Computed values

Formula  Space group  Case  Method  Remark  Result
Nb2WVO8(010) surface  Cmm2  10.2 Å film  revPBE  not the ground state; doubtful: it includes the strain energy of another functional's geometry  surface energy γ 0.8 J/m2
Pb6S5Se  P2/m  -  BLYP  doubtful: it includes the strain energy of another functional's geometry  formation energy per atom -0.6 eV/atom
IrNiCuAl3  P4mm  -  DFT-r2SCAN  -  near-Fermi-level density of states (DOS, window half-width ≈ 0.4 eV) 0.246 states/eV per atom
FeNiB2(010) surface  P21/m  7.5 Å film  DFT-PBEsol  doubtful  mean distance to the closest neighbouring atom 1.918 Å; vertical distance between the film's topmost and bottommost nuclei 5.937 Å; shortest nearest-neighbor distance 1.759 Å